DFT results

formula; symmetry; theory; result
RaFeAsO; P4/nmm; r2SCAN; "Bader partial charge averaged over Ra sites 1.52 e; Bader partial charge averaged over Fe sites 0.63 e; Bader partial charge averaged over As sites -0.89 e; Bader partial charge averaged over O sites -1.26 e"
PtV; P4/mmm; r2SCAN + SOC; "MAE per unit volume -1.79 MJ/m³; magnetocrystalline anisotropy (MCA) -0.32 meV per magnetic atom"
CoScP; Pnma; r2SCAN + SOC; "local orbital moment on Sc for spin quantisation along the a axis -0.008 μB; μ_orb of Sc (spins ∥ b) -0.009 μB; μ_orb of Co (spins ∥ b) 0.046 μB"
monoclinic NbAs₂ (201̄)/hexagonal Pd₂Si (101̄0); -; r2SCAN+rVV10; "work per unit area to separate the interface into two free surfaces 2.17 J/m2; shortest distance across the interface 2.43 Å; V_CPD 0.43 eV"